With r2SCAN+U, we obtain for trigonal O6 Ti2 W1 in P-31m, #162 a bulk modulus K of 235 GPa. Calculations on rhombohedral Hf1 O12 W6 in R-3, #148 with r2SCAN meta-GGA yield a bulk modulus K of 122 GPa. With r2SCAN+rVV10, we obtain for Hg2SiTe4 in I-4 a bulk modulus K of 34 GPa. Calculations on trigonal Ag2 Li3 Zn4 in P-3m1, #164 with r2SCAN meta-GGA yield a bulk modulus K of 66 GPa. Calculations on hexagonal Al1 B12 Mg3 Ti2 in P6mm, #183 with r2SCAN meta-GGA yield a bulk modulus K of 188 GPa. With r2SCAN meta-GGA, we obtain for tetragonal Co16 Lu5 Zr3 in P-4m2, #115 a bulk modulus K of 132 GPa. Calculations on orthorhombic Ge1 Pd1 Si1 Y1 in Cmcm, #63 with r2SCAN+rVV10 yield a bulk modulus K of 118 GPa. Calculations on MgBe4Se5 in I-4 with r2SCAN+rVV10 yield a bulk modulus K of 74 GPa.